Simulation summary

formula, symmetry, system, theory, remark, result
ordered Hf₀.₅Zr₁.₅TaN₃, P6̄m2, on the lattice of HfTa2Nb3N6, HSE06, -, electronic DOS in a window of about ±0.4 eV centered on the Fermi energy 0.284 states/eV per atom
CaGa₂O₄, Fd3̄m, -, BEEF-vdW, -, electron effective mass m* 0.31 m0
MnCu2SnTe3Se, Cm, on the lattice of MgCu2SnTe3Se, r²SCAN, -, computed energy band gap 0.00 eV
TaRhNi4, F-43m, +1.5% biaxial strain in the (001) plane, GGA-PBEsol, without LO-TO splitting, ω_max(Γ) 427 cm⁻¹